Simulation summary

| crystal | symmetry | system | method | result |
|---|---|---|---|---|
| Sr3Pd4Sn7 | P-1, triclinic | neutral V_Sn (12-fold site), supercell of 28 atoms | DFT-PBEsol | electronic DOS in a window of about ±0.4 eV centered on the Fermi energy 0.469 states/eV per atom |
| Co2Se3(0001) slab | R-3c, rhombohedral | 5.2 Å thick | DFT-PBEsol | electronic DOS in a window of about ±0.4 eV centered on the Fermi energy 0.895 states/eV per atom; degree of spin polarisation around E_F 7.94 %; largest local magnetic moment (spin contribution) 1.455 μ_B |
| Sr3Rh8B6 | Fmmm, orthorhombic | - | DFT-r2SCAN | electronic DOS in a window of about ±0.4 eV centered on the Fermi energy 0.261 states/eV per atom |
| NbFe2 | Fd-3m | neutral Nb-on-Fe antisite, 24-atom cell | DFT-HSE06 | electronic DOS in a window of about ±0.4 eV centered on the Fermi energy 0.573 states/eV per atom; degree of spin polarisation around E_F 50.37 %; cell spin magnetic moment 37.79 μ_B; largest local magnetic moment (spin contribution) 3.017 μ_B |